Simulation summary

When YSc12Al3 (P4/mmm, no. 123) is calculated with r2SCAN, the local magnetic moment on Y is 0.12 μB.
When Ag2S (Ama2) is calculated with r2SCAN, the me* (DOS) is 0.89 m₀, the 300 K effective density of conduction-band states NC is 2.1e+19 cm^-3, the splitting between the lowest and second-lowest conduction bands is 0.60 eV, the effective mass of holes is 0.65 m₀, the hole DOS effective mass is 1.5 m₀ and the valence-band effective DOS at 300 K is 4.8e+19 cm^-3. As measured, Ag2S (α, monoclinic, P21/c) has a hole mass of 7.8 m_e (density-of-states).